DFT results

Calculations on Mn(Si) in 3C-silicon carbide (F-43m, #216) (3C polytype, charge -2, spin 5/2, about Td symmetry, nucleus: Mn with 4 C at 2.06 Å, part of the defect and with the most spin) with DD-PBE0 on HSE06 geometries yield a net spin within the atom's Voronoi cell of 4.110 electrons.

Calculations on the (W(Hf) + Lu(Hf)) complex in monoclinic hafnium oxide (charge -1, spin 1, about C1 symmetry, nucleus: W with 7 O at 1.99 to 2.19 Å, part of the defect and with the most spin) with DD-PBE0 on HSE06 geometries yield a net spin within the atom's Voronoi cell of 1.496 electrons.

With DD-PBE0 on HSE06 geometries, we obtain for interstitial vanadium (V, which isn't a vacancy) in zinc-blende SiGe (F-43m) (an ordered alloy, charge 0, spin 1/2, about C3v symmetry, nucleus: Si with 4 Ge at 2.39 to 2.48 Å and 1 V at 2.43 Å, 2.43 Å from the atom with the most spin, mean of 3 alike) (remark: the ground state is unsure) a net spin within the atom's Voronoi cell of 0.004 electrons.

With PBEsol on HSE06 geometries, we obtain for Y on La's site next to interstitial O in hexagonal La2O3 (P-3m1) (charge -1, spin 1/2, about Cs symmetry, nucleus: La with 7 O at 2.28 to 2.77 Å, 4.65 Å from the atom with the most spin) (remark: this charge is never the stable one) a net spin within the atom's Voronoi cell of 0.003 electrons.

With DD-PBE0 on HSE06 geometries, we obtain for the (V(O) + La(Zr)) complex in monoclinic zirconia (charge 0, spin 1/2, on the O site with 3 Zr at a mean 2.09 Å, about C1 symmetry, nucleus: Zr with 7 O at 2.04 to 2.29 Å, 3.46 Å from the atom with the most spin) a net spin within the atom's Voronoi cell of 0.005 electrons.

Calculations on the (S(P) + O(P)) complex in zincblende gallium phosphide (F-43m, #216) (charge +1, spin 1/2, about Cs symmetry, nucleus: P with 4 Ga at 2.34 to 2.37 Å, 6.03 Å from the atom with the most spin) with r²SCAN on HSE06 geometries (remark: this charge is never the stable one) yield a net spin within the atom's Voronoi cell of 0.012 electrons.

With PBEsol on HSE06 geometries, we obtain for Au on Ga's site in zinc-blende GaAs (F-43m) (charge 0, spin 1, about C3v symmetry, nucleus: As with 3 Ga at 2.43 to 2.46 Å and 1 Au at 2.53 Å, 2.53 Å from the atom with the most spin, mean of 3 alike) (remark: the ground state is unsure; sensitive to the k-mesh) a net spin within the atom's Voronoi cell of 0.195 electrons.

With r²SCAN on HSE06 geometries, we obtain for the (Ga(Si) + Au(Si)) complex in diamond cubic silicon (charge 0, spin 1, about C3v symmetry, nucleus: Si with 3 Si at 2.34 to 2.36 Å and 1 Au at 2.42 Å, 2.42 Å from the atom with the most spin, mean of 3 alike) (remark: the ground state is unsure) a net spin within the atom's Voronoi cell of 0.238 electrons.

With hybrid DFT (HSE06), we obtain for Ru(Ti) in rutile titanium dioxide (charge +2, spin 1, about C2 symmetry, nucleus: Ti with 6 O at 1.89 to 2.13 Å, 3.66 Å from the atom with the most spin, mean of 2 alike) a net spin within the atom's Voronoi cell of 0.007 electrons, a s-projected spin magnetization within the atom's PAW sphere of 0.001 electrons, a spin-up minus spin-down p occupation in the atom's PAW sphere of 0.001 electrons and a N_d↑ − N_d↓ in the atom's PAW sphere of 0.005 electrons.

Calculations on the (Y(Hf) + C(O)) complex in HfZrO4 (HZO) (Pc, #7) (polar orthorhombic phase, Hf and Zr in alternate (001) planes, charge 0, spin 1/2, on the O site with 2 Hf and 2 Zr at a mean 2.19 Å, about C1 symmetry, nucleus: Y with 7 O at 2.16 to 3.02 Å and 1 C at 2.61 Å, part of the defect, 2.61 Å from the atom with the most spin) with hybrid DFT (HSE06) (remark: this charge is never the stable one) yield a net spin within the atom's Voronoi cell of 0.027 electrons, a s-projected spin magnetization within the atom's PAW sphere of 0.002 electrons, a spin-up minus spin-down p occupation in the atom's PAW sphere of 0.016 electrons, a N_d↑ − N_d↓ in the atom's PAW sphere of 0.021 electrons and a f-projected spin magnetization within the atom's PAW sphere of 0.005 electrons.

With r²SCAN on HSE06 geometries, we obtain for the (Y(Al) + Sc(Al)) complex in wurtzite aluminum nitride (P6_3mc, #186) (charge -1, spin 1/2, about C1 symmetry, nucleus: Y with 5 N at 2.15 to 3.00 Å, part of the defect, 3.05 Å from the atom with the most spin) a net spin within the atom's Voronoi cell of 0.209 electrons.

With hybrid DFT (HSE06), we obtain for the (Li(i) + C(Si)) complex in α-quartz silica (charge 0, spin 1/2, about C1 symmetry, nucleus: Si with 4 O at 1.60 to 1.66 Å, 2.69 Å from the atom with the most spin) a net spin within the atom's Voronoi cell of 0.003 electrons, a s-projected spin magnetization within the atom's PAW sphere of 0.001 electrons, a spin-up minus spin-down p occupation in the atom's PAW sphere of 0.002 electrons and a N_d↑ − N_d↓ in the atom's PAW sphere of 0.001 electrons.